First-principles data

crystal	space group	method	result
LaAgSi	P6_3/mmc, #194	r²SCAN	principal component of the electric field gradient at the lanthanum site -1.53 ×10²¹ V/m²; quadrupole asymmetry parameter for lanthanum 0.00; magnitude of the La quadrupole coupling constant 7.62 MHz; highest ν_NQR(La) 1.63 MHz; principal component of the electric field gradient at the silver site 20.2 ×10²¹ V/m²; quadrupole asymmetry parameter for silver 0.00
Cs3Tl3SrI8	R-3m	r2SCAN+rVV10	principal component of the electric field gradient at the cesium site -5.02 ×10²¹ V/m²; quadrupole asymmetry parameter for cesium 0.01; magnitude of the Cs quadrupole coupling constant 0.416 MHz; highest ν_NQR(Cs) 0.089 MHz; principal component of the electric field gradient at the thallium site 2.68 ×10²¹ V/m²; quadrupole asymmetry parameter for thallium 0.40
VCo2Pt6	Fmmm, #69	r²SCAN	principal component of the electric field gradient at the vanadium site -1.52 ×10²¹ V/m²; quadrupole asymmetry parameter for vanadium 0.45; magnitude of the V quadrupole coupling constant 1.91 MHz; highest ν_NQR(V) 0.401 MHz; principal component of the electric field gradient at the cobalt site -4.45 ×10²¹ V/m²; quadrupole asymmetry parameter for cobalt 0.10
RbGeH3	P2_1/m, #11	r²SCAN	principal component of the electric field gradient at the rubidium site -1.33 ×10²¹ V/m²; quadrupole asymmetry parameter for rubidium 0.05; magnitude of the Rb quadrupole coupling constant 4.30 MHz; highest ν_NQR(Rb) 2.15 MHz; principal component of the electric field gradient at the germanium site -14.5 ×10²¹ V/m²; quadrupole asymmetry parameter for germanium 0.07
LiGaHfBr6	P-31c, #163	r2SCAN+rVV10	principal component of the electric field gradient at the lithium site 0.00 ×10²¹ V/m²; principal component of the electric field gradient at the gallium site -0.25 ×10²¹ V/m²; quadrupole asymmetry parameter for gallium 0.00; magnitude of the Ga quadrupole coupling constant 1.02 MHz; highest ν_NQR(Ga) 0.509 MHz; principal component of the electric field gradient at the hafnium site -0.38 ×10²¹ V/m²
LaAcTh2Sb4	P2/m, #10	r2SCAN+rVV10	principal component of the electric field gradient at the lanthanum site -0.30 ×10²¹ V/m²; quadrupole asymmetry parameter for lanthanum 0.39; magnitude of the La quadrupole coupling constant 1.50 MHz; highest ν_NQR(La) 0.316 MHz; principal component of the electric field gradient at the actinium site -1.38 ×10²¹ V/m²; quadrupole asymmetry parameter for actinium 0.42
Na3Ca2RhO6	C2/m, #12	r²SCAN	principal component of the electric field gradient at the calcium site 2.53 ×10²¹ V/m²; quadrupole asymmetry parameter for calcium 0.01; magnitude of the Ca quadrupole coupling constant 2.50 MHz; highest ν_NQR(Ca) 0.536 MHz; principal component of the electric field gradient at the rhodium site 13.3 ×10²¹ V/m²; quadrupole asymmetry parameter for rhodium 0.04
PdTi3S6	P-31c, #163	r²SCAN	principal component of the electric field gradient at the sulfur site 4.83 ×10²¹ V/m²; quadrupole asymmetry parameter for sulfur 0.12; magnitude of the S quadrupole coupling constant 8.11 MHz; highest ν_NQR(S) 4.06 MHz